Computed values

Mg at the Σ9 symmetric tilt grain boundary with [1-10] tilt axis and (221) habit plane in fcc Cu (substituting on the most open Cu site, one solute atom per 0.77 nm²) was studied in r2SCAN (remark: this method missed its lab check), where its segregation energy from a substitutional site in bulk Cu (negative if bound) equals -0.33 eV.